| formula | space group | theory | result |
|---|---|---|---|
| Cs<sub>3</sub>TaS<sub>4</sub> | Pnma, No. 62 | DFT-HSE06 | computed direct band gap 3.95 eV; mass per unit volume 3.93 g cm⁻³; energy relative to the most stable decomposition products -218 meV atom⁻¹ |
| rhombohedral AgBiSe<sub>2</sub> | - | DFT-PBE | magnetic moment 0.0 μB/atom |
| ordered K<sub>0.5</sub>Li<sub>0.5</sub>I | I-42d, No. 122 | DFT-HSE06 | computed direct band gap 4.42 eV |
| BaCrO<sub>3</sub> | R-3m, No. 166 | DFT-r2SCAN | computed band gap 0.0 eV |